* Cu3InSb2 (Cmcm): r2SCAN meta-GGA ρ_calc 8.019 g/cc, average distance from each atom to its closest neighbor 2.613 Å, cell length a 12.47 Å, length of lattice vector b 7.229 Å, unit cell dimension c 5.043 Å, mean distance between the copper site and the 8 closest atoms 2.668 Å
* tetragonal B3N5Sc2 (I-4m2): r2SCAN meta-GGA ρ_calc 3.651 g/cc, average distance from each atom to its closest neighbor 1.758 Å, cell length a 2.831 Å, unit cell dimension c 21.84 Å, mean distance between the scandium site and the 4 closest atoms 2.022 Å
* monoclinic AlCu3Ga2Te6 (Cm), Cm-type order, 40% pairs of dissimilar atoms: r2SCAN meta-GGA ρ_calc 5.639 g/cc, average distance from each atom to its closest neighbor 2.574 Å, cell length a 7.369 Å, length of lattice vector b 12.79 Å, unit cell dimension c 14.04 Å, β angle of the conventional unit cell 90.03 °
* tetragonal Al4Rh5Tl (P4/mmm): r2SCAN meta-GGA ρ_calc 9.705 g/cc, average distance from each atom to its closest neighbor 2.590 Å, cell length a 2.976 Å, unit cell dimension c 15.97 Å, mean distance between the thallium site and the 14 closest atoms 3.028 Å
* cubic BaLaO6RuSr (F-43m): r2SCAN meta-GGA (remark: not the ground state) ρ_calc 6.003 g/cc, average distance from each atom to its closest neighbor 2.197 Å, cell length a 8.530 Å, mean distance between the lanthanum site and the 6 closest atoms 2.321 Å
* ScSbGa2O6 (R3): r2SCAN meta-GGA ρ_calc 5.910 g/cc, average distance from each atom to its closest neighbor 1.977 Å, cell length a 5.349 Å, unit cell dimension c 27.36 Å, mean distance between the gallium site and the 6 closest atoms 2.021 Å
* monoclinic Ba2CaSe6Ta (C2/m): r2SCAN meta-GGA ρ_calc 5.510 g/cc, average distance from each atom to its closest neighbor 2.731 Å, cell length a 12.95 Å, length of lattice vector b 6.950 Å, unit cell dimension c 7.956 Å, β angle of the conventional unit cell 125.3 °
* tetragonal CuLi8 (I4/mmm), -1% biaxial strain parallel to (100): r2SCAN meta-GGA ρ_calc 1.253 g/cc, average distance from each atom to its closest neighbor 2.758 Å, shortest Cu nearest-neighbour distance 2.790 Å